CsHgSb (P63/mmc)
functional: HSEsol
computed band gap: 0.0 eV

LiCuS (Pnma)
functional: HSE
computed band gap: 1.9 eV
lab value: LiCuS (phase not stated): optical gap = 2.0 eV (assuming indirect transition, sputtered film, optical transmission and reflection)